| formula | system | method | remark | result |
|---|---|---|---|---|
| amorphous B-Si-H (13 at.% Si and 9 at.% H, balance B, ρ = 1.985 g/cm³) | - | r2SCAN+rVV10 | a learned potential made the glass | harmonic specific heat at 500 K 1.54 J/g·K; harmonic specific heat at 600 K 1.66 J/g·K |
| amorphous Ge0.14As0.2Se0.66 | - | r2SCAN+rVV10 | a learned potential made the glass | high-frequency dielectric constant 6.97; static permittivity ε_s 9.88 |
| amorphous Ge0.19Sb0.17Se0.64 | - | r2SCAN+rVV10 | a learned potential made the glass | density d 4.55 g cm⁻³ |
| amorphous SiBOxNy (Si:B = 92:8, O:N = 93:7) | - | r2SCAN | a learned potential made the glass | ε(0) 3.845 |
| amorphous Si0.8Ti0.2O2 | - | r2SCAN with HSE06's shift | a learned potential made the glass | computed Tauc-plot optical bandgap 4.888 eV; refractive index at 633 nm 1.593 |
| amorphous Ta0.64Si0.23Hf0.13O2.32 | - | r2SCAN+rVV10 | a learned potential made the glass | Born effective charge averaged over Hf atoms 5.28 e; Born effective charge averaged over O atoms -2.26 e; Born effective charge averaged over Si atoms 3.85 e; Born effective charge averaged over Ta atoms 5.77 e |
| amorphous In0.71Ga0.29Ox | - | r2SCAN+rVV10 | a learned potential made the glass | high-frequency dielectric constant 4.20; static permittivity ε_s 14.5 |
| amorphous Ga–O (40 at.% Ga and 60 at.% O) | Cu_i defect | HSE06 | this method failed its lab check; a learned potential made the glass; the carrier often lies away from the defect | σ of ε(+3/+2) − E_VBM over sites 0.49 eV |